Compound & Space group & Case & Functional & Remark & Result \\
\hline
AuTe2Cl & Cmcm, #63 & - & r2SCAN+rVV10 & - & DOS at E$_{F}$ with SOC 0.07 per eV per atom \\
MgZnS2 & Cm & at 300 K & r²SCAN & - & phonon frequency below which 50% of the heat is carried 48 1/cm; phonon frequency below which 90% of the heat is carried 125 1/cm \\
Tl$_{2}$GeO$_{3}$ & Cmc2$_{1}$, orthorhombic & T = 300 K & r2SCAN+rVV10 & - & median mean free path (MFP) of heat-conducting phonons 16 nm; median v$_{g}$ of heat-carrying phonons 1.4 km s⁻¹; thermal-conductivity-weighted median phonon lifetime 12 ps \\
Ba5Cd2Sb4O2 & C2/m & holes & r2SCAN + spin-orbit coupling & The undoped crystal's own electrons and holes change the coefficient by 10 μV/K or more up to 10¹⁸ per cm³ at 300 K, up to 10²⁰ at 600 K and up to 10²⁰ at 900 K, and the second set's often at heavier doping and lower temperature too. Those values, of which some even have their sign reversed, hang on the gap, and on giving electrons and holes the same relaxation time. r2SCAN usually makes a gap too narrow. HSE06 gives these bands a gap of 0.37 eV & S (900 K, doping 1e+18 cm⁻³) -88 μV/K; S (900 K, doping 1e+19 cm⁻³) -65 μV/K; S (900 K, doping 1e+20 cm⁻³) 102 μV/K; S (900 K, doping 1e+21 cm⁻³) 79 μV/K \\